| crystal | space group | case | method | remark | result |
|---|---|---|---|---|---|
| m-hafnium oxide | - | Sc atom occupying a Hf lattice site, charge +1, spin 1, about C1 symmetry, nucleus: Sc with 7 O at 2.11 to 2.21 Å, part of the defect, 2.16 Å from the atom with the most spin | r²SCAN on HSE06 geometries | a lower, rearranged state exists | ∫(ρ↑ − ρ↓) dV over the atom's Voronoi cell -0.019 electrons |
| Ge (germanium) | - | substitutional S impurity paired with a substitutional In impurity, at the measured lattice, charge 0, spin 1/2, about C3v symmetry, nucleus: Ge with 4 Ge at 2.45 Å, 6.1 Å from the atom with the most spin, mean of 6 alike | r²SCAN on HSE06 geometries | the cell is far too small for this state; sensitive to the k-mesh | ∫(ρ↑ − ρ↓) dV over the atom's Voronoi cell 0.013 electrons |
| 4H-silicon carbide | - | Rh atom occupying a Si lattice site, 4H polytype, charge -2, spin 3/2, on the hexagonal site of Si, about C3v symmetry, nucleus: Si with 4 C at 1.82 to 1.90 Å, 3.07 Å from the atom with the most spin, mean of 6 alike | r²SCAN on HSE06 geometries | - | ∫(ρ↑ − ρ↓) dV over the atom's Voronoi cell 0.036 electrons |
| monoclinic ZrO2 | P21/c | Si on Zr's site next to Si on Zr's site, charge -1, spin 1/2, about C1 symmetry, nucleus: Zr with 7 O at 2.02 to 2.29 Å, 3.26 Å from the atom with the most spin | DD-PBE0 on HSE06 geometries | this charge is never the stable one | ∫(ρ↑ − ρ↓) dV over the atom's Voronoi cell 0.115 electrons |
| HfSiO4 | I41/amd | La on Hf's site next to La on Hf's site, charge 0, spin 1, about C1 symmetry, nucleus: Si with 4 O at 1.59 to 1.65 Å, 1.65 Å from the atom with the most spin | HSE06 | the defect's images may have set the spin's place | ∫(ρ↑ − ρ↓) dV over the atom's Voronoi cell -0.009 electrons; integrated s spin density inside the atomic PAW sphere -0.003 electrons; local p-channel spin population (PAW-sphere projection) -0.007 electrons |
| GaP (gallium phosphide) | - | Ga vacancy paired with a S atom occupying a P lattice site, charge 0, spin 1, about C3v symmetry, nucleus: P with 4 Ga at 2.36 to 2.37 Å, 3.91 Å from the atom with the most spin, mean of 3 alike | HSE06 | - | ∫(ρ↑ − ρ↓) dV over the atom's Voronoi cell 0.030 electrons; integrated s spin density inside the atomic PAW sphere 0.001 electrons; local p-channel spin population (PAW-sphere projection) 0.019 electrons |
| HfZrO4 (HZO) | Pc, monoclinic | W atom occupying a Hf lattice site paired with a La atom occupying a Zr lattice site, polar orthorhombic phase, Hf and Zr in alternate (001) planes, charge -2, spin 3/2, about C1 symmetry, nucleus: W with 6 O at 2.05 to 2.21 Å, part of the defect and with the most spin | PBEsol on HSE06 geometries | - | ∫(ρ↑ − ρ↓) dV over the atom's Voronoi cell 1.930 electrons |